With PBEsol + Kubo-Greenwood, we obtain for randomly placed Mo atoms on Sc sites in Al3Sc in Pm-3m (12.0 per 100 lattice sites, or 48% of the Sc sites, atoms at rest, averaged over directions) a ρ_0 of 114 uOhm cm and a residual electrical resistivity normalized by defect concentration of 9.5 μΩ cm per % of sites.
With r2SCAN + Kubo-Greenwood on PBEsol geometries, we obtain for randomly placed Ir atoms on Cu sites in CuAl2 in I4/mcm, no. 140 (11.9 per 100 lattice sites, or 36% of the Cu sites, atoms at rest, averaged over directions) a ρ_0 of 32.5 uOhm cm and a residual electrical resistivity normalized by defect concentration of 2.7 μΩ cm per % of sites.
With LDA + Kubo-Greenwood on PBEsol geometries, we obtain for randomly placed Ge atoms on Al sites in Al in Fm-3m (5.8 per 100 lattice sites, atoms at rest, averaged over directions) a ρ_0 of 3.7 uOhm cm and a residual electrical resistivity normalized by defect concentration of 0.64 μΩ cm per % of sites.
Calculations on randomly placed Ar atoms on Ru sites in RuAl in Pm-3m, no. 221 (2.8 per 100 lattice sites, or 6% of the Ru sites, atoms at rest, averaged over directions) with r2SCAN + Kubo-Greenwood on PBEsol geometries yield a ρ_0 of 45.6 uOhm cm and a residual electrical resistivity normalized by defect concentration of 16 μΩ cm per % of sites.
With r2SCAN + Kubo-Greenwood on PBEsol geometries, we obtain for randomly placed Sn atoms on Mo sites in Mo in Im-3m, no. 229 (6.0 per 100 lattice sites, atoms at rest, averaged over directions) a ρ_0 of 48.8 uOhm cm and a residual electrical resistivity normalized by defect concentration of 8.1 μΩ cm per % of sites.